Calculated properties

Rb5PI2 (P4/mmm), at 0.5 GPa by PET-OMAD-S+D3(BJ) (machine-learned potential) => atomic volume 47.7 Å³ per atom
WO3 (No. 221) by DFT (PBE) => Poisson's ratio ν_H in the Hill approximation 0.270, polycrystalline longitudinal sound velocity 7.653 km s⁻¹, polycrystalline transverse sound velocity 4.293 km s⁻¹, θ_D from the mean sound velocity 588.9 K [measured: WO3 (phase not stated): Debye temperature 380 K (1 to 55 K, calorimetric, heat capacity)]
BaSbCl (No. 9), +0.5% uniaxial strain parallel to [010] by DFT (PBE) (remark: without LO-TO splitting) => top zone-centre optical mode 116 cm⁻¹
NaLiCl2 (No. 123), -3% (001) biaxial strain by DFT (PBE) => (001) out-of-plane strain 1.943 %
WMoS4, 2D form by DFT (PBEsol) => cell length a 3.143 angstrom, cell length b 5.654 angstrom, average nearest-neighbor distance ⟨d_NN⟩ 2.402 angstrom, thickness excluding van der Waals radii 3.462 angstrom
Ni4SiGe3 (No. 6), -1% (001) biaxial strain by DFT (PBE) => cell length a 5.305 angstrom, cell length b 3.403 angstrom, c-axis lattice parameter 5.862 angstrom, density 7.545 g/cc, average nearest-neighbor distance ⟨d_NN⟩ 2.332 angstrom, shortest Ge–neighbor distance in the first coordination shell 2.343 angstrom
Pd3Co5Si8 (No. 8) by MACE-MPA-0 (machine-learned potential) => atomic volume 12.8 Å³ per atom
beta-Ge3N4 (No. 176), -1.5% (0001) biaxial strain, out-of-plane dimension fixed by DFT (PBE) (remark: doubtful) => directionally averaged hole effective mass (harmonic mean) 1.714 m_e
ZnGeO3 (No. 161), using the ZnSnO3 cell parameters by DFT (PBEsol) => calculated band gap 0.34 eV
Pb3Sn2ZnTe6 (No. 99) by HSEsol (remark: doubtful: the gap is so narrow that the bands may be crossed or inverted) => calculated lowest direct bandgap 0.651 eV
In2GaAlS6 (No. 146) by DFT (PBE) (remark: doubtful: it includes the strain energy of another functional's geometry) => E_form -0.61 eV per atom
TiWMo2Se6Te2 (Cm), -0.5% biaxial strain in the (100) plane by PBE+D3(BJ) => atomic volume 20.9 Å³ per atom